Simulation summary

| Compound | Space group | Method | Total-energy difference E − E(ordered P-1) [meV per atom] |
|---|---|---|---|
| K4AuI2Cl | P2/m, monoclinic | DFT (PBEsol) | -6.750 |